- Zn substituting for Rh at the Σ5 (310)[001] symmetric tilt grain boundary in CsCl-type RhAl, one solute atom per 0.84 nm²: DFT (PBEsol) (remark: not checked against measurements) energy of the solute at its most stable segregation site minus that on a substitutional site in bulk RhAl -1.58 eV